Q: What does MACE-MPA-0 (machine-learned potential) give for LaCo2SiP(100) surface (No. 107) (t_film = 7.9 Å)?
A: The specific surface energy is 1.38 J/m^2.

Q: What does PBEsol give for LaMo2Si2C (No. 123)?
A: The C33 is 300.9 GPa, the C44 is 97.26 GPa and the isotropic Poisson ratio (VRH) is 0.247.